Within rev-vdW-DF2, trigonal InB2N2P (P3m1) is found to have an E_f of -0.47 eV/atom.